r2SCAN gives a defect pair of carbon incorporated on the aluminum sublattice and germanium incorporated on the aluminum sublattice (C_Al–Ge_Al) in alpha-Al₂O₃ [No. 167] an association energy for C_Al⁺ + Ge_Al⁺ → (C_Al–Ge_Al)²⁺ (isolated defects minus complex) of 0.48 eV, an association energy for C_Al⁰ + Ge_Al⁺ → (C_Al–Ge_Al)⁺ (isolated defects minus complex) of 0.80 eV and an association energy for C_Al⁻ + Ge_Al⁺ → (C_Al–Ge_Al)⁰ (isolated defects minus complex) of 1.10 eV. r2SCAN gives the (101) surface of DyCu2Ge2 [I4/mmm] (ending in half a plane of Dy over Cu) an outward relaxation of surface Dy atoms relative to the slab center of -0.39 Å. r2SCAN+rVV10 with HSE06 band edges predicts that an aluminum vacancy defect (Vac_Al) in CuAlSnSe₄ [No. 82] (remark: further charges may be stable) has a number of unpaired spins in charge state -2 of 1 and a number of unpaired spins in charge state -3 of 0.00. r2SCAN+rVV10 gives the (100) surface of C22H34Co2N2O20 [P-1] (ending in O (out of CO) over half a plane of H, O, CO, half a plane of H, H, C (out of CO) and C) a calculated surface electronic gap of 1.69 eV. r2SCAN predicts that the (100) facet of ordered W₀.₅Mo₀.₅ [No. 227] (terminated by half a plane of WMo, with WMo beneath) has a surface energy γ of 3.90 J/m². r2SCAN with HSE06 band edges gives carbon incorporated on the phosphorus sublattice (C_P) in SrAgP [No. 194] (under the most favorable growth conditions for the defect) a formation energy in the 0 charge state with the Fermi level at the valence band maximum of 3.32 eV and a formation energy in the -1 charge state with the Fermi level at the valence band maximum of 3.33 eV. r2SCAN with HSE06 band edges predicts that an oxygen self-interstitial (Oᵢ) in SrGeO₃ [No. 2] has a PL FWHM (300 K, electron capture, initial charge -1) of 0.78 eV. r2SCAN with HSE06 band edges predicts that Pb on Bi's site in tetragonal zircon BiVO4 [I41/amd] (remark: further charges may be stable) has a PL FWHM (300 K, electron capture, initial charge 0) of 0.54 eV. HSE06 gives the (001) facet of NaY(PO₄)F [No. 12] (terminated by half a plane of Na₂O₂, with PO beneath, from the bulk band edges) an E_vac − E_CBM of 0.27 eV. r2SCAN gives the (101) facet of Ga₂GeS [No. 122] (terminated by half a plane of Ga, with S, Ga and Ge beneath) an outward relaxation of surface Ga atoms relative to the slab center of -0.47 Å. r2SCAN+rVV10 gives the (001) surface of In4GeSb2Te [I-42m] (ending in half a plane of Sb over 2 In) an outward relaxation of surface Sb atoms relative to the slab center of 0.09 Å. r2SCAN+U predicts that the (100) facet of SrCaCoF₇ [No. 62] (F-terminated, with CaF₄ beneath) has an outward relaxation of surface F atoms relative to the slab center of -0.13 Å.